{"formula": "gallium zinc oxide (amorphous, 2 Ga per 1 Zn)", "case": "Ga atom (bonded to 4 O; 3.30 Å from the defect) at interstitial H (charge -1; as a hydroxyl; nearest metals Ga at 2.4 Å, Zn at 2.5 Å, Zn at 2.7 Å, Ga at 3.2 Å and Ga at 3.2 Å)", "xc": "r2SCAN meta-GGA", "remark": "such values missed their lab check; a learned potential made the glass; metals trap two of the electrons", "gallium-71 quadrupolar coupling C_Q [MHz]": -24.2, "asymmetry parameter of the nuclear quadrupole interaction": 0.44}